- Li3Al2GaS6 (Cm): SevenNet-l3i5 (machine-learned potential) energy of formation -1.09 eV/atom
- tetragonal La<sub>2</sub>Ca<sub>4</sub>As<sub>3</sub>O<sub>2</sub> (I4/mmm): SevenNet-0 (machine-learned potential) energy of formation -1.96 eV/atom
- orthorhombic VMnCuO<sub>4</sub> (Cmcm), Ti substituting for vanadium, sublattice concentration 1/4: PBE0 (remark: not the ground state) calculated widest gap near the Fermi level 1.557 eV, calculated gap between filled and empty levels 0.954 eV, net spin moment of the cell 19 μB, largest spin moment on one atom 4.521 μB
- tetragonal AlPt<sub>2</sub>TiSr (I-4m2): N12-SX density of states within about 0.4 eV of the Fermi level 0.644 states/eV per atom
- Cu<sub>2</sub>Sb<sub>2</sub>S<sub>5</sub>, Cd substituting for Sb in a sheet, sublattice concentration 1/8: HSE06 (remark: doubtful: the cells may differ in a second way, such as a distortion that only some of them made, so their differences needn't come from the stated change) substitution energy -0.06 eV
- Cu2SnTe3 (Imm2), (100) surface, 6.5 Å film: LDA (remark: doubtful: it includes the strain energy of another functional's geometry) surface energy 0.48 J/m2
- ordered In<sub>2</sub>SSe<sub>1.5</sub>Te<sub>0.5</sub>, neutral Te antisite on the S site (site 1 of 2) in a sheet, calculated in a cell of 20 atoms: r2SCAN (remark: doubtful) ionization energy 5.94 eV
- ScCu2Al3 (P6/mmm), neutral Cu vacancy, 36-atom cell, from the pure elements: AM05 (remark: doubtful: it includes the strain energy of another functional's geometry) defect formation energy 0.87 eV
- rhombohedral AlFe<sub>3</sub>Ge(10-11) surface (R-3m), 12.6-Å-thick slab: HSE06 net moment 1.49 μB/atom
- cubic AuPtTi<sub>6</sub> (Pm-3), Pd substituting for Au, sublattice concentration 1/4: PBEsol density of states within about 0.4 eV of the Fermi level 1.169 states/eV per atom
- tetragonal TaTi<sub>5</sub>Sb<sub>2</sub> (P-4m2), neutral Ta antisite on the Ti site (site 1 of 2), 32-atom supercell, elemental reference states: r2SCAN defect formation energy 0.52 eV
- monoclinic YLaNa<sub>2</sub>Se<sub>4</sub> (P2/m), neutral La antisite on the Y site, calculated in a cell of 32 atoms: HSE06 calculated widest gap near the Fermi level 2.799 eV, calculated gap between filled and empty levels 2.799 eV
- hexagonal BiMg<sub>15</sub> (P-6m2), neutral N at an interstitial site, 32-atom cell, Bi-rich growth conditions: mBEEF (remark: doubtful: it includes the strain energy of another functional's geometry) defect formation energy -1.72 eV
- monoclinic PtTiS<sub>3</sub>Se (Cm), neutral Ti vacancy, calculated in a cell of 36 atoms: rev-vdW-DF2 calculated widest gap near the Fermi level 0.389 eV, calculated gap between filled and empty levels 0.140 eV
- rhombohedral Y<sub>8</sub>Sb<sub>3</sub>PTe<sub>4</sub> (R-3m), neutral Y vacancy (next to 3 Sb and 3 Te), calculated in a cell of 32 atoms: r2SCAN density of states within about 0.4 eV of the Fermi level 0.332 states/eV per atom
- tetragonal Zn<sub>3</sub>YCa<sub>2</sub>(110) surface (P4/mmm), 5.0-Å-thick slab: r²SCAN+SOC density of states within about 0.2 eV of the Fermi level 0.696 states/eV per atom
- LaRhBN (P4/nmm), Y substituting for La, 1 in 8: PBEsol substitution energy -0.12 eV
- monoclinic Tl<sub>3</sub>SCl (C2/m), neutral Tl interstitial, calculated in a cell of 30 atoms: r²SCAN+rVV10 largest shift of a host atom 1.263 Å
- Ge3Se4 (C2/m), (110) surface, 10.7 Å film: LDA work function 4.98 eV
- trigonal ordered Ga<sub>0.5</sub>Al<sub>0.5</sub>P<sub>0.5</sub>As<sub>0.5</sub>(11-20) surface (P3m1), 7.8-Å-thick slab: PBEsol+D3 electron affinity 3.98 eV
- monoclinic SnSeTe (C2/m): TM (remark: doubtful: it includes the strain energy of another functional's geometry) energy of formation -0.27 eV/atom
- orthorhombic PtRh<sub>2</sub>Y<sub>5</sub> (Fmmm), neutral Y interstitial, 32-atom supercell, elemental reference states: PET-MAD-S 1.6 (machine-learned potential) (remark: doubtful: it relaxed to a cell whose proportions differ from the given one's by over 8%) defect formation energy 2.16 eV
- monoclinic ordered In<sub>0.2</sub>Al<sub>0.8</sub>P<sub>0.4</sub>As<sub>0.6</sub> (Cm): HSE06 calculated smallest direct gap 2.633 eV
- tetragonal Ir<sub>4</sub>NbLa<sub>2</sub>Ge<sub>3</sub> (P-4m2), neutral Ge vacancy (4-fold site), 30-atom supercell, elemental reference states: N12 (remark: doubtful: it includes the strain energy of another functional's geometry) defect formation energy 3.77 eV
- tetragonal Ga<sub>4</sub>La<sub>9</sub>(101) surface (I4/m), 14.0-Å-thick slab: r2SCAN density of states within about 0.2 eV of the Fermi level 1.058 states/eV per atom
- tetragonal Nb<sub>4</sub>N<sub>5</sub> (I4/m): r²SCAN-L density of states within about 0.4 eV of the Fermi level 0.242 states/eV per atom
- monoclinic SnSi<sub>6</sub>Ge<sub>7</sub> (Cm), neutral Si vacancy (site 4 of 6), 42-atom supercell, elemental reference states: PET-OMAD-S (machine-learned potential) defect formation energy 2.12 eV
- Mg3TiRh4 (P4/mmm), neutral Mg vacancy (site 1 of 3), 32-atom cell: r2SCAN mean outward shift of the defect site's first shell of neighbours -0.038 Å, largest shift of a host atom 0.040 Å
- Te2SeO7, V substituting for Te in a sheet, 1 in 8: HSE06 substitution energy -4.32 eV
- Fe3CoPtNi3 (Fmmm): MACE-MPA-0 (machine-learned potential) bulk modulus 196 GPa
- hexagonal Ir<sub>3</sub>Cr (P6<sub>3</sub>/mmc), neutral Ir vacancy, 24-atom cell, Ir-rich growth conditions: PET-OMat-S (machine-learned potential) defect formation energy 2.54 eV
- zincblende InN, Cr substituting for In, sublattice concentration 1/16: r2SCAN (remark: doubtful) substitution energy -0.40 eV